DFT results

* CsHO (space group Pnma, No. 62), (100) slab, 8.8 Å thick layer: HSE06 hybrid DFT calculated band gap E_g 3.95 eV
* Y3InS (space group Cmcm), (100) surface, 5.8 Å film: HSE06 hybrid DFT calculated band gap E_g 0.00 eV
* PdPt3Ge2 (space group Pmc2_1, No. 26), neutral Pt-site vacancy (site 3 of 3), pure-element reservoirs, 24-atom supercell: r2SCAN+SOC (remark: doubtful: it includes the strain energy of another functional's geometry) defect formation enthalpy ΔH_f 0.29 eV
* V4SbSe8 (space group I-4m2, No. 119), neutral vanadium-on-Se antisite (7-fold site), 26-atom simulation cell: r2SCAN meta-GGA (remark: doubtful: a label or description may not fit the structure that was computed) D(E) averaged from about 0.4 eV below to about 0.4 eV above E_F 0.476 states/eV per atom, degree of spin polarisation around E_F 14.05 %, net μ_spin per cell 10.43 μB, maximum spin magnetic moment on a single atom 1.851 μB
* wolframite-type MgWO4 (space group P2/c), Ni substituting for Mg, 1 in 8: vdW-DF2 (remark: doubtful: it includes the strain energy of another functional's geometry) substitution energy 4.85 eV
* Sn3Pt2S10 (space group C2/m, No. 12): mBEEF (remark: doubtful: it includes the strain energy of another functional's geometry) ΔH_f -0.42 eV atom⁻¹
* PtPd3Se8 (space group C2/m), sheet, 1 layer: r2SCAN+D3(BJ) average nearest-neighbour interatomic distance 2.502 Å, thickness excluding van der Waals radii 2.666 Å, lattice parameter along the a axis 7.343 Å
* CdHg4SeS4 (space group P1, No. 1): DFT-LDA (remark: doubtful: it includes the strain energy of another functional's geometry) ΔH_f -0.37 eV atom⁻¹